First-principles data

amorphous In-Ga-Zn oxide (In:Ga:Zn = 10:1:1), In atom (with a share of the trapped electrons; neighbours O at 2.06, 2.16, 2.18 and 2.43 Å; nearest metal In at 2.85 Å; 2.09 Å from the defect) at an O vacancy holding one H (charge -1; as H on metal; the missing O was bonded to 3 In and 1 Zn; nearest metals In at 2.1 Å, In at 2.1 Å, Zn at 2.2 Å, In at 2.6 Å and Zn at 3.7 Å) / r2SCAN meta-GGA (remark: not checked against measurements; a learned potential made the glass; it may ionize in a larger cell; metals trap two of the electrons, and in HSE06 such forms are almost never as stable as charge +1; without the cell's charged background, about 0.2 eV higher per unit of positive charge; with the core hole its sign may differ) / ΔEB(In 1s, initial state) with respect to the pristine-film In average 0.21 eV / initial-state ΔBE(In 1s) vs. the same atom without the defect 0.13 eV
a-InGaZnO₄ obtained at a quenching rate of 3 K ps⁻¹, In atom (bonded to 5 O; to 6 O without the defect; 3.98 Å from the defect) at an O vacancy with one H 4.4 Å away (charge +1; as H on metal; the missing O was bonded to 2 Ga and 1 Zn; the metals nearest to the vacant site are Ga at 1.8 Å, Ga at 2.0 Å, Zn at 2.7 Å, Zn at 2.9 Å and Zn at 3.2 Å) / r2SCAN meta-GGA (remark: not checked against measurements; a learned potential made the glass; without the cell's charged background, about 0.2 eV higher per unit of positive charge; with the core hole its sign may differ) / ΔEB(In 1s, initial state) with respect to the pristine-film In average 0.07 eV / initial-state ΔBE(In 1s) vs. the same atom without the defect 0.56 eV
amorphous In-Ga-O with In:Ga = 1:2, In atom (bonded to 6 O; 3.19 Å from the defect) at interstitial H (charge +1; as a hydroxyl; nearest metals Ga at 2.5 Å, In at 2.9 Å, In at 2.9 Å, Ga at 3.0 Å and Ga at 3.2 Å) / r2SCAN meta-GGA (remark: not checked against measurements; a learned potential made the glass; the structure isn't a minimum in HSE06; without the cell's charged background, about 0.2 eV higher per unit of positive charge; with the core hole its sign may differ) / ΔEB(In 1s, initial state) with respect to the pristine-film In average -0.51 eV / initial-state ΔBE(In 1s) vs. the same atom without the defect -0.02 eV
In-Ga-Zn oxide (amorphous, 3:2:1 metal atomic ratio), In atom (with a share of the trapped electrons; neighbours O at 2.12, 2.18, 2.20 and 2.32 Å; nearest metal Ga at 2.68 Å; 2.12 Å from the defect) at an O vacancy (charge 0; the missing O was bonded to 2 In, 1 Ga and 1 Zn; nearest metals Ga at 1.5 Å, In at 2.1 Å, In at 2.6 Å, Zn at 2.9 Å and Zn at 3.0 Å) / r2SCAN meta-GGA (remark: not checked against measurements; a learned potential made the glass; with the core hole its sign may differ) / ΔEB(In 1s, initial state) with respect to the pristine-film In average 0.12 eV / initial-state ΔBE(In 1s) vs. the same atom without the defect -0.04 eV
amorphous In-Zn-O with In:Zn = 5:1, In atom (bonded to 4 O and 1 H; to 5 O without the defect; 2.37 Å from the defect) at an O vacancy with one H 2.1 Å away (charge -1; as H on metal; the missing O was bonded to 3 In; the metals nearest to the vacant site are In at 1.7 Å, In at 1.8 Å, In at 2.2 Å, In at 3.6 Å and In at 3.9 Å) / r2SCAN meta-GGA (remark: not checked against measurements; a learned potential made the glass; the structure isn't a minimum in HSE06; metals trap two of the electrons, and in HSE06 such forms are almost never as stable as charge +1; without the cell's charged background, about 0.2 eV higher per unit of positive charge; with the core hole its sign may differ) / ΔEB(In 1s, initial state) with respect to the pristine-film In average 0.39 eV / initial-state ΔBE(In 1s) vs. the same atom without the defect 0.13 eV
amorphous In-Zn-O with In:Zn = 2:1, In atom (with a share of the trapped electrons; neighbours O at 2.14, 2.16, 2.21 and 2.62 Å; nearest metal Zn at 2.65 Å; 3.39 Å from the defect) at interstitial H (charge -1; as a hydroxyl; nearest metals Zn at 2.4 Å, Zn at 2.6 Å, In at 2.7 Å, In at 2.8 Å and In at 2.8 Å) / r2SCAN meta-GGA (remark: not checked against measurements; a learned potential made the glass; it may ionize in a larger cell; metals trap two of the electrons, and in HSE06 such forms are almost never as stable as charge +1; without the cell's charged background, about 0.2 eV higher per unit of positive charge; with the core hole its sign may differ) / ΔEB(In 1s, initial state) with respect to the pristine-film In average 0.20 eV / initial-state ΔBE(In 1s) vs. the same atom without the defect -0.17 eV
In-Ga-Zn oxide (amorphous, 1:2:1 metal atomic ratio), In atom (bonded to 6 O; 3.00 Å from the defect) at interstitial H (charge +1; as a hydroxyl; nearest metals Ga at 2.5 Å, Ga at 2.5 Å, Zn at 2.9 Å, In at 3.0 Å and In at 3.9 Å) / r2SCAN meta-GGA (remark: not checked against measurements; a learned potential made the glass; without the cell's charged background, about 0.2 eV higher per unit of positive charge; with the core hole its sign may differ) / ΔEB(In 1s, initial state) with respect to the pristine-film In average 0.15 eV / initial-state ΔBE(In 1s) vs. the same atom without the defect 0.12 eV
In-Ga-Zn oxide (amorphous, 1:1:2 metal atomic ratio), In atom (bonded to 4 O; to 5 O without the defect; 2.22 Å from the defect) at an O vacancy (charge 0; the missing O was bonded to 2 In and 1 Ga; nearest metals Ga at 1.5 Å, In at 1.7 Å, In at 2.2 Å, Ga at 3.3 Å and Ga at 3.5 Å) / r2SCAN meta-GGA (remark: not checked against measurements; a learned potential made the glass; with the core hole its sign may differ) / ΔEB(In 1s, initial state) with respect to the pristine-film In average 0.36 eV / initial-state ΔBE(In 1s) vs. the same atom without the defect 0.27 eV